Compound	Symmetry	Theory	Permittivity at 633 nm (ε1)	Permittivity at 633 nm (ε2)
Fe2Ni5Cu	I4/mmm	r²SCAN	-8.4	28
Sc2NiZn3	R-3m	r²SCAN	-4.6	17
ThCr2Si2-type CeIr2Si2	-	r²SCAN	6.0	20
W7Cr	R-3m	r²SCAN	3.6	28
Ca2Mg3Ir2	C2/m	r²SCAN	-6.5	14
BaLaMn2O5	P4/mmm	r2SCAN+U	3.5	0.22
Sr3In2Al2	Immm	r²SCAN	-3.3	14
Ca3ScPd4	P4/mmm	r²SCAN	-9.6	7.8
HfTiIrPd	F-43m	r²SCAN	-4.2	10
La3Rh2Ge3	Cmcm	r²SCAN	2.8	16
Zr2ZnSi	Amm2	r²SCAN	2.7	17
YRu2Al10	Cmcm	r²SCAN	10	35
InGa2Se4	P-42m	r2SCAN+rVV10	3.3	0.82
Zr6Sn2C	Fm-3m	r²SCAN	8.0	19
RhBiSb	P21/c	r²SCAN	9.7	25
Mg4IrAg3	P4/mmm	r²SCAN	-14	15
Rb2LaNb2O7	Cmcm	r²SCAN	2.7	0.53
LaYCuZn	P4mm	r²SCAN	-2.0	14
LaRhCN	P4/nmm	r²SCAN	6.0	7.1
Ti2ON	P4/mmm	r²SCAN	-16	4.5
La4Pd3Zn	Pmm2	r²SCAN	-3.5	15
Heusler Pd2HfAl	-	r²SCAN	-3.8	7.2
SrAg4In2Al	R-3m	r²SCAN	-13	22
ZrCuGeP	P4/nmm	r²SCAN	7.1	20
HoFe2Si2	I4/mmm	r²SCAN	1.8	15
Ti2Pd9Ag	P4/mmm	r²SCAN	-7.1	37
SrAuBi2	Cmcm	r2SCAN+rVV10	2.3	19
Y3Ru2Zn4	C2/m	r²SCAN	-3.5	22
Ag3SeF2	Immm	r²SCAN	5.1	4.7
Y2PtGa	P4/mmm	r²SCAN	-7.5	15
Sr2AuGa4Ge3	P-4m2	r²SCAN	-4.6	28
CaMg2Zn3	P63/mmc	r²SCAN	-24	21